Calculated properties

Crystal	System	Method	Remark	Result
clean W(110)	reaction Mo(cht)(CO)3 → C10H7MoO3* + H* (by C-H scission; Mo(cht)(CO)3 = tricarbonyl(cycloheptatriene)molybdenum) at a full inhibitor layer of butanal (bound by butanal → C4H7O* + ½ H2; 4.0 per nm²), 1.48 nm² surface unit cell	rev-vdW-DF2//r2SCAN+rVV10	not checked against measurements; a product has no bond to the surface, and might desorb	reaction energy to the adsorbed products, relative to the separated reactants 0.00 eV
amorphous SiO2 with 4.1 OH per nm²	reaction O-H* + Mo(MeCp)(CO)2(NO) → O-Mo(CO)2(NO)* + MeCpH (Mo(MeCp)(CO)2(NO) = dicarbonyl(methylcyclopentadienyl)(nitrosyl)molybdenum) at a full inhibitor layer of (dimethylamino)trimethylsilane (bound by SiMe3(NMe2) + H* → SiC3H9* + C2H7N; 2.8 per nm²), less one molecule per cell,, 1.45 nm² cell	r2SCAN+rVV10	not checked against measurements; from a constrained structure, not a true saddle; one patch of a glass that a learned potential made; the slab has a lower form	E$_{TS}$ relative to the separated reactants 0.49 eV; activation barrier relative to the adsorbed state 1.21 eV; TS energy on the inhibited surface relative to that on the uninhibited surface, each at its best site -0.13 eV
TiN(111), with a full layer of O in the places of the next N, and H on one O in three	HfCl4 adsorbed on a full inhibitor layer of 3-hexyne (bound by hexyne + H* → C6H11*; 3.1 per nm²), less one molecule per cell,, 1.62 nm² cell	r2SCAN+rVV10	not checked against measurements	E$_{ads}$ of the molecule (negative = bound) -0.57 eV
clean amorphous HfO$_2$	reaction Ru(tmm)(CO)3 → Ru(tmm)(CO)2* + CO (Ru(tmm)(CO)3 = tricarbonyl(trimethylenemethane)ruthenium) at a full inhibitor layer of aniline (bound by aniline → C6H6N* + H*; 1.7 per nm²), less one molecule per cell,, 1.19 nm² surface unit cell	ωB97M-V//r2SCAN+rVV10	not checked against measurements; one patch of a glass that a learned potential made; the reference layer relaxed to a lower form	E$_{TS}$ relative to the separated reactants -0.01 eV; activation barrier relative to the adsorbed state 1.12 eV; TS energy on the inhibited surface relative to that on the uninhibited surface, each at its best site -0.15 eV; reaction energy to the adsorbed products, relative to the separated reactants -0.44 eV; ΔE$_r$ for non-interacting reactants going to non-interacting products -0.02 eV
Ru(0001) surface covered by a quarter monolayer of oxygen on hcp sites in a (2×2) pattern	reaction C3H9Si* → CH3* + C2H6Si* at a full inhibitor layer of (dimethylamino)trimethylsilane (bound by SiMe3(NMe2) → SiC3H9* + C2H6N*; 1.1 per nm²), 1.76 nm² surface unit cell	transition-state theory on rev-vdW-DF2//r2SCAN+rVV10	r2SCAN+rVV10 missed its lab check on layers' densities and losses; the products may lie far above their lowest places; with estimated vibrations	log10 of the backward rate constant (s⁻¹) at 250 °C 11.4
clean Cu(111)	reaction Al(iBu)3 → C12H26Al* + H* (by C-H scission; Al(iBu)3 = triisobutylaluminium) at a full inhibitor layer of aniline (bound by aniline → C6H6N* + ½ H2; 5.4 per nm²), 1.48 nm² supercell, gas pressure 10 Pa	transition-state theory on optB88-vdW//r2SCAN+rVV10	not checked against measurements; a surface atom is drawn up, over an unknown barrier; an unconfirmed saddle; with estimated vibrations	activation energy for reaction out of the adsorbed state from the Arrhenius equation at 250 °C 1.77 eV; common logarithm of the forward reaction rate coefficient (per second, from the adsorbed state) at 250 °C -3.8; log10 of the reaction probability per surface collision at 250 °C -15.2